DFT results

formula & symmetry & case & functional & remark & result \\
\hline
As dangling bond with one As, one Ga and one In back-bond near the Al$_2$O$_3$/As-terminated In$_{0.5}$Ga$_{0.5}$As(001) interface & - & 1.4 Å into the In0.5Ga0.5As from interface 2, the lower As-terminated (001) face of In0.5Ga0.5As against Al2O3, total charge 0, reaction: As• + NH3 → As-NH2 + H & r2SCAN+rVV10 & one path at one site in one model; the bonds that change differ from those named; the released atom ends up bonded, not free; not checked against measurements & energy change from the isolated neutral dangling bond and gaseous NH$_3$ to the initial state -1.23 eV; transition-state energy relative to the isolated neutral dangling bond and gas-phase NH$_3$ -0.30 eV \\
VN & P-6m2 & Ru migration by the vacancy mechanism, on V's site, paired with a vacancy of V & PBEsol on r2SCAN geometries & not checked against measurements & solute–vacancy binding energy (positive = attractive) 0.48 eV \\
Cu(Me-amd) adsorbed on Cu(111) & - & Me-amd: N,N'-dimethylacetamidinate & r2SCAN+rVV10//rev-vdW-DF2 & the same calculation in rev-vdW-DF2 missed its lab check & binding energy to the surface (negative if bound) -3.62 eV; E$_{form}$ using solid Cu and CH$_4$, NH$_3$ and H$_2$ gases as references 4.89 eV \\
the gas-phase dissociative ionization e⁻ + c-C4F8O → C4F7O⁺ (SMILES F[C]1OC(F)(F)C(F)(F)C1(F)F) + F + 2 e⁻ & - & parent molecule: octafluorotetrahydrofuran & r2SCAN-D4//ωB97X-D3(BJ) & - & thermochemical threshold at 0 K 13.32 eV \\
threefold-coordinated Ge atom with one dangling bond and three Ge neighbours, near the interface between SiO$_2$ and Ge(001) & - & 0.7 Å into the Ge from interface 1, total charge 0, reaction: Ge• + H2O → Ge-OH + H & LC-ωPBE & one path at one site in one model; a route with other bond changes is lower; the released atom ends up bonded, not free; an end point may not be fully relaxed; more than one step, with one saddle converged; not checked against measurements & transition-state energy relative to the isolated neutral dangling bond and gas-phase H$_2$O 2.04 eV \\
α-cristobalite SiO$_2$(101) with 4.9 Q³ silanols per nm² & - & MoOCl4 adsorbed, cell footprint 1.63 nm², gas pressure set to 10 Pa & transition-state theory on HSE06-D3(BJ)//r2SCAN+rVV10 & not checked against measurements & log10(equilibrium coverage) of the molecularly adsorbed species at 250 °C, as a fraction of sites and with reactions neglected -4.7 \\
amorphous InGaZnO$_4$ cooled from the melt at 3 K/ps & - & In atom (neighbours O at 2.06, 2.11, 2.21, 2.30, 2.33 and 2.34 Å; nearest metal Ga at 3.10 Å; 2.89 Å from the defect) at interstitial H (charge 0; as H on metal; nearest metals Zn at 1.7 Å, Ga at 2.1 Å, Ga at 2.6 Å, In at 2.9 Å and In at 3.3 Å) & r²SCAN & a learned potential made the glass; the structure isn't a minimum in HSE06; this method's Ga and In couplings were 30 to 70% too small in two measured radicals; the isotropic part lacks core polarization; this form is never the stable one in HSE06 & a$_{iso}$(¹¹⁵In) -45.1 MHz; smallest-magnitude principal value of the ¹¹⁵In hyperfine tensor -44.3 MHz; intermediate-magnitude principal value of the ¹¹⁵In hyperfine tensor -44.8 MHz; strongest principal hyperfine coupling to the indium-115 nucleus -46.1 MHz \\
Al centre with 3 CH$_3$CH(CH$_2$)CH$_3$ groups adsorbed at the Al/Sc-terminated (111) face of Al$_3$Sc & - & - & detailed balance with unit sticking on optB88-vdW//rev-vdW-DF2 & the same calculation in rev-vdW-DF2 missed its lab check on binding energies & log₁₀ of the desorption rate coefficient in s⁻¹ at 200 °C 1.4; log₁₀ of the desorption rate coefficient in s⁻¹ at 300 °C 4.4; log₁₀ of the desorption rate coefficient in s⁻¹ at 400 °C 6.5 \\
the gas-phase dissociation ZrCl2(OMe)2⁺ → ZrCl2(OMe)⁺ + OCH3 & - & - & ωB97M-V//ωB97X-D3(BJ) & not checked against measurements & 0 K dissociation energy 2.06 eV \\
Si(111) surface with each topmost Si atom capped by one OH & - & Si atom (in C3H9Si; bonded to 3 C, and to O of the surface) of the adsorbed product of the step O-H* + SiMe3(NMe2) → O-SiMe3* + HNMe2, areal coverage of 0.87 per square nanometer & HSE06 ΔSCF on r2SCAN+rVV10 geometries & not checked against measurements; an idealized termination; the product may have lower forms & Si 2p3/2 core-level shift (CLS) referenced to Si with one N and 3 C neighbors in the free SiMe3(NMe2) molecule -0.52 eV \\
zinc-blende GaAs & F-43m & Sc on Ga's site, neutral, 1e20 defects/cm³ & PBEsol (partly with r2SCAN force constants) + T-matrix and Boltzmann transport & the same calculation in r2SCAN missed its lab check; from a small supercell, whose images affect the defect strongly & lattice thermal conductivity at room temperature with defect scattering from the mass difference only 34.4 W m⁻¹ K⁻¹; lattice thermal conductivity at room temperature with defect scattering from force-constant changes only 20.5 W m⁻¹ K⁻¹ \\
clean C54-TiSi$_2$(001) surface & - & reaction MoO2Cl2 → MoO2Cl* + Cl* at a full inhibitor layer of acetylacetone (enol) (bound by Hacac → C5H7O2* + H*; 2.6 per nm²), surface cell area 1.57 nm² & optB88-vdW//r2SCAN+rVV10 & not checked against measurements; from a constrained structure, not a true saddle; the inhibitors move aside, over an unknown barrier; the slab has a lower form; the top may be a constrained point on the way into the layer & apparent activation energy relative to the separated reactants -0.87 eV \\